Calculated properties

DFT-PBE run on Mn1 Ni1 Rh1 Sn1 (F-43m) finished: volume per atom = 15 Å³/atom
DFT-PBEsol run on Cu3 P1 Sb1 (Pmm2), lattice fixed to that of Cu3PAs finished: electronic DOS in a window of about ±0.2 eV centered on the Fermi energy = 0.439 states/eV per atom
LAK run on S4 Se2 Sn3 (P3m1), (0001) plane strained biaxially by +2.4% (remark: doubtful: it includes the strain energy of another functional's geometry) finished: strain energy Es = 1.046 meV per atom
DFT-PBE run on C2 Nb1 Si1 (P-4m2) finished: mass per unit volume = 4.825 g/cm³, mean NN distance = 1.975 angstrom, lattice constant a = 3.218 angstrom, c-axis length = 4.818 angstrom, mean bond length between the Nb site and its 4 nearest neighbours = 2.089 angstrom
DFT-PBE run on ordered CrP0.5As0.5 (Pmn2_1), under uniaxial strain of +3% in the [010] direction, other dimensions fixed (remark: doubtful) finished: spin polarization P close to the Fermi level = 38.77 %, strain energy Es = 7.956 meV per atom
AM05 run on FeB-type hafnium monosilicide, (001) plane strained biaxially by +1.5% finished: theoretical band gap = 0.0 eV
GLLB-SC run on Al1 Ga3 In2 N6 (Cm), +1.5% uniaxial strain parallel to [100] finished: electron effective mass = 0.15 mₑ
PET-OMat-S (machine-learned potential) run on Au2 Ge2 Se5 (P-3m1) finished: volume per atom = 22 Å³/atom
DFT-PBE run on Ca1 Ni2 Zn3 (P6/mmm) finished: maximum spin magnetic moment on a single atom = 0.000 Bohr magnetons
DFT-PBEsol run on FeCo3 (Pmmm) finished: electronic DOS in a window of about ±0.2 eV centered on the Fermi energy = 1.001 states/eV per atom, average Fermi velocity = 3.047 10⁵ m/s, spin polarization P close to the Fermi level = -55.64 %, maximum spin magnetic moment on a single atom = 2.440 Bohr magnetons
PET-OMat-S (machine-learned potential) run on Ag2 Co1 Cu5 (P3m1) finished: elastic stiffness constant C44 = 34.39 GPa
DFT-PBE run on As1 B1 Ga1 Sb1 (Pmm2), +1.5% uniaxial strain parallel to [100] finished: lattice constant a = 3.892 angstrom, lattice parameter b = 3.883 angstrom, c-axis length = 5.634 angstrom, mass per unit volume = 5.406 g/cm³, mean NN distance = 2.320 angstrom, shortest bond length from As to its first coordination sphere = 2.253 angstrom
DFT (LDA) run on CdZnO2 (P3m1), -2.25% biaxial strain in the (0001) plane finished: lowest Γ-point phonon frequency excluding acoustic modes (imaginary reported as negative) = 57.31 cm^-1
DFT-PBEsol run on C3 Pb2 Si3 Sn2 (R3m) (remark: doubtful: it includes the strain energy of another functional's geometry) finished: formation energy per atom = 0.4 eV/atom
DFT-PBEsol run on Cd3 Se1 Te2 (Imm2) finished: hole effective mass (harmonic mean over directions) = 0.124 mₑ
DFT-PBE run on Ca2CrO4 (I4/mmm), -1.5% biaxial strain in the (001) plane finished: out-of-plane strain ε⊥ for the (001) orientation = 1.021 %
r²SCAN+D4 run on ordered K1.5Na0.5TeO3 (P-3), (0001) plane strained biaxially by -3.6%, remaining dimensions unchanged finished: electron effective mass = 1.17 mₑ
HSE06@PBE run on Hf3Si3N8 (P-6) finished: theoretical band gap = 3.6 eV
DFT-PBE run on B1 Ga1 P2 (P3m1), +2% uniaxial strain parallel to [0001] finished: lowest Γ-point phonon frequency excluding acoustic modes (imaginary reported as negative) = 125.3 cm^-1
DFT-PBEsol run on Cd3 Hg3 S1 Se5 (P3m1) finished: lowest Γ-point phonon frequency excluding acoustic modes (imaginary reported as negative) = 16.08 cm^-1
DFT-PBE run on Ag1 Gd1 S2 (R3m) finished: maximum spin magnetic moment on a single atom = 6.778 Bohr magnetons
DFT-PBEsol run on YSc2InN4 (P2/m), -1% uniaxial strain along [001] finished: electron effective mass = 0.28 mₑ
RPBE run on Ta (Im-3m), +1.5% biaxial strain in the (001) plane, other dimensions held finished: electronic DOS in a window of about ±0.2 eV centered on the Fermi energy = 1.405 states/eV per atom, average Fermi velocity = 5.584 10⁵ m/s, mean in-plane normal stress in the tension-positive convention = 5.792 GPa
WC run on cotunnite-type zirconium oxide finished: theoretical band gap = 2.9 eV [observed: ZrO2 (phase not stated): band gap = 5.8 eV (gate oxide)]